DFT results

pristine W(110), C atom (in C10H10Hf; bonded to H, 2 C and Hf, and to W of the surface) of reacted HfCp2Me2 (split into C10H10Hf (on W) and 2 × CH3 (on W)), adsorption density 0.88 nm⁻² by RPBE ΔSCF on r2SCAN+rVV10 geometries (remark: not checked against measurements; other products may be lower) => core-level C 1s binding-energy shift (relative to C bonded to H, 2 C and Hf in gaseous HfCp2Me2, after adding the adsorbate-free surface's work function) -0.74 eV
bare bixbyite In2O3(111), O atom (in CHO2; bonded to C, and to In of the surface; one of 2 alike) of reacted HCOOH (split into CHO2 (on In) and H (on O)), coverage 0.56 per nm² by r2SCAN ΔSCF on r2SCAN+rVV10 geometries (remark: not checked against measurements; other products may be lower) => O 1s core-level shift (CLS) from the line of O bound to C in gas-phase HCOOH -1.57 eV, initial-state contribution to the oxygen 1s chemical shift from oxygen bonded to carbon in HCOOH vapour 0.51 eV, final-state effect on the O 1s core-electron binding energy shift from O bonded to C in gaseous HCOOH -2.08 eV
Ga-site vacancy close to the SiO₂/GaN(11̄00) interface, 0.6 Å from interface 2 on the GaN side, at a site with 3 N and 1 O nearest neighbours by HISS (remark: one site in one model; shallow levels aren't counted; includes a wider rearrangement of the stack; the carrier is trapped on other atoms nearby) => charge state with minimum formation energy at the GaN VBM 3 e, lowest-energy charge state with the Fermi level at the GaN CBM -3 e
fluorine-passivated Si(100)-2×1 surface with a single F on every dimer atom, O atom (in CH2O2; bonded to C, and to Si of the surface) of reacted HCOOH (inserted into a surface Si-Si bond), adsorption density 0.85 nm⁻² by r2SCAN ΔSCF on r2SCAN+rVV10 geometries (remark: not checked against measurements; other products may be lower) => O 1s core-level shift (CLS) from the line of O bound to C in gas-phase HCOOH -0.69 eV, initial-state contribution to the oxygen 1s chemical shift from oxygen bonded to carbon in HCOOH vapour 2.11 eV, final-state effect on the O 1s core-electron binding energy shift from O bonded to C in gaseous HCOOH -2.80 eV